DFT results

Within PBE+D3(BJ), ordered In0.5Al0.5P0.5Sb0.5 in P3m1, no. 156 (remark: without LO-TO splitting) is found to have a maximum zone-center phonon frequency (no LO-TO splitting) of 409 cm^-1.
An atomically thin sheet of NbSn2SSe5 was studied in DFT-PBE, where its D(E) averaged from about 0.2 eV below to about 0.2 eV above EF equals 0.221 states/eV per atom.
HfSnO4 in P-4m2 (on the lattice of HfTiO4) was studied in CHGNet 0.3.0 (machine-learned potential) (remark: without LO-TO splitting), where its maximum zone-center phonon frequency (no LO-TO splitting) equals 663 cm^-1.
ordered Cd0.8Hg0.2S in Imm2, no. 44 ((001) in-plane biaxial strain of +3%, no out-of-plane cell relaxation) was studied in DFT-PBEsol, where its directional harmonic mean hole mass ⟨1/mh*⟩⁻¹ equals 0.183 mₑ, its E(ε) − E(0) equals 16.77 meV/atom and its mean in-plane stress σ∥ (positive = tensile) equals 3.385 GPa.